Simulation summary

| formula | symmetry | system | functional | remark | result |
|---|---|---|---|---|---|
| cubic Pb₂FeBiO₆ | Fm3̄m, no. 225 | under an applied pressure of 7.5 GPa | LDA+U | not the ground state | magnetization M 0.37 μB/atom |
| L12-ordered Fe₃Au | - | - | DFT (LDA) | without LO-TO splitting | highest optical phonon frequency at Γ 274 1/cm |